Calculations on Mg<sub>15</sub>Cd (space group P-6m2, hexagonal) with DFT (r2SCAN) yield an elongation of the equilibrium morphology of 1, a particle flatness (Wulff model) of 1.05, a proportion of the equilibrium particle surface occupied by the dominant facet type of 43 %, an average surface energy γ<sub>avg</sub> of the Wulff particle of 0.69 J m-2, an E<sub>form</sub> (5 nm NP) of 0.108 eV atom⁻¹ and an ECS sphericity of 0.93.
With r2SCAN, harmonic, we obtain for Lu<sub>6</sub>WBi<sub>2</sub> (space group P-62m, hexagonal) a lowest Γ-point optical phonon frequency (r2SCAN, negative if imaginary) of 67 1/cm, a max. phonon frequency at q = 0 (r2SCAN, without NAC) of 171 1/cm, a lowest wavenumber of the cell-doubling phonons calculated with r2SCAN (negative if imaginary) of 35 1/cm, a phonon ω<sub>min</sub> (r2SCAN, negative if imaginary, else 0) of 0 1/cm, a r²SCAN maximum phonon frequency ω<sub>max</sub> of 183 1/cm and an average phonon frequency ⟨ω⟩ calculated with r2SCAN of 96 1/cm.
Calculations on the MgBe<sub>2</sub>Te<sub>3</sub>(3 1 0) surface (space group Cmc2<sub>1</sub>, orthorhombic) with r2SCAN+rVV10 yield a γ<sub>surf</sub> of 0.46 J m-2.
Calculations on Y<sub>4</sub>InN<sub>3</sub> (space group P6<sub>3</sub>/mmc, hexagonal) with DFT (r2SCAN) yield a formation energy of -1.60 eV atom⁻¹.
With r2SCAN+rVV10, we obtain for Sr<sub>2</sub>ZnAsN (space group P2<sub>1</sub>/m, monoclinic) a bulk elastic modulus of 59 GPa.
With DFT (r2SCAN), we obtain for Zr<sub>15</sub>MoO<sub>32</sub> (space group P1, triclinic) a bulk elastic modulus of 198 GPa.
Calculations on Ba<sub>7</sub>Sr<sub>5</sub>Mo<sub>4</sub>N<sub>16</sub> (space group P2<sub>1</sub>, monoclinic) with DFT (r2SCAN) yield a formation energy of -1.12 eV atom⁻¹.
Calculations on Ba7MgTa16O48 (space group Cm) with r2SCAN, harmonic yield a lowest Γ-point optical phonon frequency (r2SCAN, negative if imaginary) of 16 1/cm, a max. phonon frequency at q = 0 (r2SCAN, without NAC) of 783 1/cm, a lowest wavenumber of the cell-doubling phonons calculated with r2SCAN (negative if imaginary) of 22 1/cm, a phonon ω<sub>min</sub> (r2SCAN, negative if imaginary, else 0) of 0 1/cm, a r²SCAN maximum phonon frequency ω<sub>max</sub> of 783 1/cm and an average phonon frequency ⟨ω⟩ calculated with r2SCAN of 354 1/cm.
With DFT (PBEsol), we obtain for L12 MgPt<sub>3</sub> a ρ<sub>calc</sub> of 16.93 g/cc, a decomposition energy (negative if stable) of -45 meV/atom and a total DOS at the Fermi energy of 0.92 per eV per atom.
Calculations on alpha-HfW<sub>2</sub>O<sub>8</sub> with DFT (r2SCAN) yield a magnetic moment of 0.00 Bohr magnetons per atom.
Calculations on Lu<sub>2</sub>Mo<sub>3</sub>O<sub>12</sub> (space group C2/c, monoclinic) with DFT (r2SCAN) yield a G-modulus of 39 GPa and a Young's modulus of 101 GPa.
With DFT (r2SCAN), we obtain for Ba<sub>2</sub>La<sub>2</sub>O<sub>5</sub> (space group Pbam, orthorhombic) a calculated E<sub>g</sub>^dir of 3.09 eV.
With hybrid DFT (HSE06), we obtain for Na<sub>2</sub>CdSnS<sub>4</sub> (space group Pmn2<sub>1</sub>, orthorhombic) a formation energy of -0.89 eV atom⁻¹.
Calculations on PdGeSb (space group P2<sub>1</sub>3, cubic) with r2SCAN+rVV10 yield a ρ<sub>calc</sub> of 8.12 g/cc, a decomposition energy (negative if stable) of 144 meV/atom, an energy of cohesion of 3.94 eV atom⁻¹ and a total DOS at the Fermi energy of 0.53 per eV per atom.
Calculations on NaPr(CO<sub>3</sub>)<sub>2</sub> (space group Pmc2<sub>1</sub>, orthorhombic) (start: r²SCAN) with G0W0 from r2SCAN (remark: 4f levels left out) yield a lowest direct QP gap from one-shot GW starting from r2SCAN of 8.30 eV and a difference between the direct and fundamental band gaps (G0W0 from r2SCAN) of 0.14 eV.
With HSE06 with spin-orbit coupling, we obtain for AgZn2BO4 (space group Pmn21) a calculated band gap of 2.45 eV.